regular Hf-O bonding site near the all-amorphous interface of HfO2 on In2O3 (2.0 Å into the amorphous HfO2 from interface 1, total charge 0, reaction: among the atoms of Hf-O + HF, a step that breaks O-H and forms O-H) was studied in r2SCAN+rVV10 (remark: one path at one site in one model; a more direct path may be much lower; not checked against measurements), where its activation energy of the forward reaction equals 0.74 eV and its barrier height for the reverse reaction equals 0.23 eV.
the gas-phase dissociation Ti(NH2)(NMe2)2 → Ti(NMe2)2 + NH2 was studied in ωB97M-V//ωB97X-D3(BJ) (remark: not checked against measurements), where its bond dissociation energy at 0 K equals 4.13 eV.
Within r2SCAN+rVV10//rev-vdW-DF2, the reaction Ta(N(CH3)2)5* → Ta(CH3NCH2)(N(CH3)2)4* + H* on N-terminated ε-TaN(10-11) (remark: the same calculation in rev-vdW-DF2 missed its lab check) is found to have a barrier height from the adsorbed reactant to the transition state of 0.32 eV and an E_TS relative to the gas-phase reactant of -2.86 eV.
Within r2SCAN ΔSCF, As on Ge's site next to interstitial F in diamond-cubic Ge (Fd-3m) (at the measured lattice, charge 0, atom: As with 4 Ge at 2.48 to 2.67 Å, part of the defect) (remark: such values missed their lab check; one k-point can split like atoms by about 0.3 eV) is found to have an As 3d core-level binding energy shift relative to substitutional As on the Ge site in charge state +1 of -0.55 eV, an initial-state component of the As 3d XPS chemical shift, referenced to arsenic substituting for germanium in the +1 charge state of -0.56 eV and a final-state relaxation contribution to the As 3d BE shift (reference: As on the Ge sublattice at charge +1) of 0.01 eV.
Within r2SCAN+rVV10 on rev-vdW-DF2 geometries, an ordered monolayer of the carboxylic acid C3H6O2 (R-COOH → RCOO* + ½ H2, R = ethyl) on unmodified cobalt (0001) (remark: not checked against measurements; a small difference, which magnifies errors) is found to have an energy change per molecule added on taking the packing density from 3.81 to 4.76 per nm² (negative if energy is released) of -1.4 eV and an energy change per molecule added on taking the packing density from 4.76 to 5.44 per nm² (negative if energy is released) of -0.8 eV.
Within r2SCAN-D4/SMD//B3LYP-D4 with no outer waters, the aqueous equilibrium [Ag(CN)(H2O)2] + CN⁻ ⇌ [Ag(CN)2]⁻ + 2 H2O (ligand, in any protonation state: cyanide) (remark: the same calculation in ωB97M-V/SMD missed its lab check; the method's mean absolute error on like measurements is 8.8 log units) is found to have a base-10 logarithm of the binding constant K at 25 °C of 17.7.
Within binary-encounter-Bethe (BEB) theory on Hartree-Fock orbitals with an ωB97M-V threshold, gaseous In(NEtMe)3 (name: tris(ethylmethylamido)indium) (remark: not checked against measurements) is found to have a maximum total electron-impact ionization cross section of 34.8 Å² and an electron energy at which the ionization cross section peaks of 77 eV.
the breakdown of surface-bound Al(CH3CH(CH3)O)(CH3)2 into Al(CH3)2 and CH3CH(CH3)O adsorbates on the aluminum-terminated (110) face of γ-phase TiAl was studied in RPBE//rev-vdW-DF2, where its barrier height from the adsorbed reactant to the transition state equals 0.72 eV and its E_TS relative to the gas-phase reactant equals -0.02 eV.
Within r2SCAN+rVV10, a 6-atom Ta cluster on monolayer WSe2 (lowest form found, unreacted with the surface) (remark: this method missed its lab check; rests on an intact structure that is metastable against reacting with the surface) is found to have an average adatom–adatom binding energy per atom of the cluster, isolated-adatom reference (positive = attractive) of 3.39 eV and a fragmentation energy into adsorbed clusters of 4 and 2 atoms of 6.78 eV.
Within CCSD(T)//PBE0-D3(BJ), the gas-phase reaction SiH2(NHMe2) → SiH2 + HNMe2 (remark: not checked against measurements) is found to have a bond dissociation enthalpy (BDE) at 298 K of 139.8 kJ mol⁻¹.
Within r2SCAN meta-GGA, the B_i-O_i defect pair in Al (Fm-3m) (108-site supercell, pair separation 3.22 Å, 1 common host neighbor, B coordinated by 6 Al and O by 4 Al) is found to have an excess relaxation volume of the pair over the two separated defects combined of -0.2 Å3, a maximum displacement d_max of the host atoms of 0.26 Å, a net Bader charge of boron of -3.62 e, a minimum B-Al distance of 2.10 Å, a net Bader charge of oxygen of -1.86 e and a minimum O-Al distance of 1.85 Å.
an isolated pair of neutral Ag and In atoms (lowest electronic state found, relative to the separate atoms) was studied in scalar-relativistic MP2 (remark: not checked against measurements), where its energy relative to the separated atoms at R = 1.5 Å equals 29.42 eV, its energy relative to the separated atoms at R = 1.6 Å equals 18.17 eV, its energy relative to the separated atoms at R = 1.8 Å equals 6.138 eV, its energy relative to the separated atoms at R = 2 Å equals 1.069 eV, its energy relative to the separated atoms at R = 2.2 Å equals -1.006 eV and its energy relative to the separated atoms at R = 2.4 Å equals -1.773 eV.
Within DFT (PBEsol), wurtzite GaN alloyed with Sc at 33.3% of the cation sites ((0001) film, equibiaxial strain +2%, one SQS realization, cell contents Ga32Sc16N48) (remark: the same calculation in HSE06 missed its lab check) is found to have a computed E_g (counting any defect levels) of 2.19 eV.
A Zn atom (bonded to 4 O; 3.17 Å from the defect) at interstitial H (charge -1; as H on metal; nearest metals Zn at 1.6 Å, Zn at 1.6 Å, In at 2.7 Å, Zn at 3.1 Å and Zn at 3.2 Å) in amorphous In-Ga-Zn oxide (In:Ga:Zn = 1:3:6) was studied in r2SCAN meta-GGA (remark: such values missed their lab check; a learned potential made the glass; usually not the lowest form at this charge; includes a lasting rearrangement of the glass), where its ⁶⁷Zn quadrupolar coupling constant C_Q equals 19.1 MHz and its electric field gradient asymmetry parameter equals 0.41.
Within PBEsol + Boltzmann transport, Ta2Si (CuAl2-type) (101) plane, Ta-terminated, no roughness or adsorbates (cleavage plane chosen to leave the surface layer 0.34 Å above the adjacent (Si) layer, primitive (1×1) cell) (remark: the same calculation in r2SCAN missed its lab check on pure metals) is found to have a surface diffuseness 1 − p (0 = fully specular) of 0.777, a resistivity size-effect coefficient per surface, Δρ × t, thick-film limit, average over current directions of 26.98 μΩ cm nm, a thickness-normalized surface resistivity contribution, Δρ·t per surface, thick film, [010] current direction of 25.34 μΩ cm nm, a thickness-normalized surface resistivity contribution, Δρ·t per surface, thick film, [10-1] current direction of 28.61 μΩ cm nm, a diffuse scattering fraction 1 - p before relaxation (0 for specular scattering) of 0.788 and a slope of film resistivity versus inverse thickness per surface, thick-film limit, if surface scattering were fully diffuse of 34.74 μΩ cm nm.
Within DFT-LDA, GaN:Mg,Zr (8.33 and 8.33 cat%, respectively), layered hexagonal structure with the layers fixed flat (zero stress, one Ga40Mg4Zr4N48 special quasirandom structure (SQS)) (remark: not checked against measurements) is found to have a total energy relative to the wurtzite structure of 330.2 meV per formula unit.
One CO2 molecule in amorphous SiO2 with one OH group to six Si (modelled as Si36O75H6) (at one cell's bottleneck, in a ring of 9 Si and 9 O atoms, centred 1.22 Å from the nearest atom of the undisturbed glass, closest contact C to O 2.44 Å) was studied in transition-state theory on r2SCAN+rVV10 (remark: not checked against measurements; the glass is a bond-switching model; a lower path may be missing; uncertain by an order of magnitude or more; a real film may be far more permeable), where its log10(P in mol/m/s/Pa) for the given cell, dilute-gas regime, 200 °C equals -28.8 and its log10(P in mol/m/s/Pa) for the given cell, dilute-gas regime, 400 °C equals -24.9.
The band of the bend of SiH bonded to two Cl and Si (the lower in wavenumber of 2 such; one mode per cell) at the reacting site after the step SiH2Cl2(g) → SiHCl2* + H* (at the two atoms of one dimer (bare Si and bare Si)) on clean Si0.25Ge0.75(001)-2×1 (cell area 2.5 nm²) was studied in rev-vdW-DF2 (remark: the product may have lower forms), where its harm. freq. equals 711 cm-1.
Within PBE0-D3(BJ), the gas-phase reaction GaMe2(NHtBu) → GaMe2 + NHtBu (remark: not checked against measurements) is found to have a bond dissociation enthalpy (BDE) at 298 K of 347.0 kJ mol⁻¹ and a ΔrS(298 K, 1 bar) of 192 J/(mol K).
adsorbed SiH2Br2 on Si-terminated Mo3Si(110) was studied in rev-vdW-DF2 (remark: this method missed its lab check on binding energies; some starts fell apart, so it may be short-lived), where its Gibbs adsorption energy within the harmonic approximation at 200 °C and 10 Pa equals -0.39 eV, its Gibbs adsorption energy within the harmonic approximation at 300 °C and 10 Pa equals -0.13 eV and its Gibbs adsorption energy within the harmonic approximation at 400 °C and 10 Pa equals 0.14 eV.
P-3m1 Pt2Al3(01-12) with one adsorbed O atom per cell (cell cross-section parallel to the surface: 151 Å²) was studied in LAK + Boltzmann transport (remark: the same calculation in r2SCAN missed its lab check on pure metals), where its surface diffuseness 1 − p (0 = fully specular) equals 0.615, its resistivity size-effect coefficient per surface, Δρ × t, thick-film limit, average over current directions equals 17.92 μΩ cm nm, its thickness-normalized surface resistivity contribution, Δρ·t per surface, thick film, [2-1-10] current direction equals 7.51 μΩ cm nm, its thickness-normalized surface resistivity contribution, Δρ·t per surface, thick film, [01-1-1] current direction equals 28.40 μΩ cm nm, its diffuse-scattering cross-section of a single defect equals 13.7 Å² and its increase in ρt over the clean surface, normalized to 1 defect per nm² equals 4.00 μΩ cm nm.
SiCl adsorbed on Ni(111) (surface cell area 0.85 nm²) was studied in rev-vdW-DF2 (remark: not checked against measurements), where its average formation energy per adsorbate at a coverage of 9.4 nm⁻², relative to gas-phase SiH4, HCl and H2 equals -2.06 eV and its average formation energy per adsorbate at a coverage of 10.6 nm⁻², relative to gas-phase SiH4, HCl and H2 equals -1.89 eV.
Interstitial silicon (Si_i) in ZrSi2 (Cmcm) was studied in PBEsol + transition-state theory with r2SCAN vibrations (remark: the same calculation in r2SCAN missed its lab check on diffusion in compounds), where its base-10 logarithm of the c-axis defect diffusivity in cm²/s at 300 °C equals -10.1.
The (110) surface of CuAl2 (I4/mcm) (outer planes as cut: Al2/Al/Cu2/Al at depths of 0.0/1.4/2.1/2.9 Å, axes: 6.0 × 6.0 × 4.9 Å) was studied in optB88-vdW//rev-vdW-DF2 (remark: not checked against measurements), where its work function equals 4.48 eV.
stage-1 LiC6 (after r2SCAN structural relaxation) was studied in HSE06 hybrid DFT, where its product of bulk resistivity and electron mean free path for current along a, with constant mean free path equals 9.54 ×10⁻¹⁶ Ω m², its (ρ₀λ)_c, constant mean free path equals 39.2 ×10⁻¹⁶ Ω m² and its ρ×λ figure of merit (constant mean free path, from the isotropic average of the conductivity tensor) equals 12.8 ×10⁻¹⁶ Ω m².
Within r2SCAN meta-GGA, an O atom (neighbours Zn at 2.05 Å (which has 4 O), Zn at 2.05 Å (4 O), Zn at 2.13 Å (3 O), In at 2.16 Å (5 O); 1.91 Å from the defect) at an O vacancy (charge 0; the missing O was bonded to 1 In and 3 Zn; nearest metals Zn at 1.4 Å, Zn at 1.8 Å, In at 2.0 Å, Zn at 2.5 Å and Zn at 3.1 Å) in amorphous In-Zn-O with In:Zn = 1:3 (remark: not checked against measurements; a learned potential made the glass; the structure isn't a minimum in HSE06; with the core hole its sign may differ) is found to have an initial-state oxygen 1s core-electron binding energy minus its mean value in the film without defects of 0.20 eV and a ΔE_B(O 1s, initial state) with respect to the same site in the defect-free cell of 0.27 eV.
the gas-phase reaction Ga(acac)3 + NH3 → Ga(NH2)(acac)2 + Hacac (acac: acetylacetonato) was studied in ωB97M(2)//PBE0-D3(BJ) (remark: not checked against measurements), where its 298 K reaction enthalpy equals 90.8 kJ mol⁻¹.
the Mo(C2H5)F5···Zn(C2H5)F product complex formed by gas-phase ligand exchange between MoF6 and Zn(C2H5)2 (in the singlet electronic state) was studied in ωB97X-D3(BJ), where its S − S(separated reactants) at 298 K and 1 bar equals -175.8 J/(mol K), its r_F–Zn (extra reactant–reactant bond) equals 2.06 Å, its order of the additional fluorine-zinc bond between the two reacting species from Mayer analysis equals 0.23 and its Hirshfeld charge of the first reactant fragment equals -0.36 e.
Within rev-vdW-DF2, CFC(O)CCO adsorbed on Cu(111) is found to have a Bader net charge Q_ads of -0.86 e, an adsorption-induced work function change at a coverage of one adsorbate per 0.9 nm² of 1.04 eV and a largest harmonic frequency of the adsorbed species of 2062 cm-1.
Within r2SCAN meta-GGA, an O atom (bonded to 2 Ga and 2 Zn; 3.11 Å from the defect) at interstitial H (charge -1; as a hydroxyl; nearest metals Ga at 2.3 Å, Zn at 2.3 Å, Zn at 2.4 Å, Zn at 2.6 Å and Zn at 2.7 Å) in amorphous Ga-Zn-O with Ga:Zn = 1:2 (remark: such values missed their lab check; a learned potential made the glass; metals trap two of the electrons, and in HSE06 such forms are almost never as stable as charge +1; includes a lasting rearrangement of the glass; the sign means little, as η is near 1) is found to have a ¹⁷O quadrupole coupling constant (C_Q) of 3.64 MHz and an electric field gradient asymmetry parameter of 0.96.
An O atom (bonded to 2 In and 1 Zn; 3.87 Å from the defect) at an O vacancy (charge 0; the missing O was bonded to 2 Ga and 1 Zn; nearest metals Ga at 1.6 Å, Zn at 1.6 Å, Ga at 1.7 Å, Zn at 3.1 Å and In at 3.3 Å) in InGaZnO4 (amorphous) was studied in HSE06 on r2SCAN geometries (remark: such values missed their lab check; a learned potential made the glass), where its ¹⁷O quadrupole coupling constant (C_Q) equals 4.05 MHz.
ZrO2 in the polar orthorhombic (Pca2₁) phase with anion-site N (6.25%) and compensating vacancies on 3.12% of the O sites (zero stress, Zr32O58N4 supercell, single domain, axis 1 ∥ long axis, axis 3 ∥ P (fluorite reference)) was studied in r2SCAN+rVV10 (remark: the polar phase is strongly distorted; a more distorted form of the stress-free polar phase is lower), where its clamped-ion contribution to the piezoelectric constant e33 equals 0.55 C m⁻², its relaxed-ion minus clamped-ion piezoelectric constant e33 equals -0.95 C m⁻² and its clamped-ion elastic constant C33 equals 444 GPa.